Computed values

compound, theory, remark, bond cleavage energy at 0 K [eV]
gas-phase dissociation SiH3(nBu) → SiH2(nBu) + H, PBE0-D3(BJ)//ωB97X-D3(BJ), not checked against measurements, 3.73